With PBEsol with spin-orbit coupling in second variation, we obtain for FeIrGa (space group Pnma) an orbital moment of the most magnetic atom in PBEsol of 0.088 μB.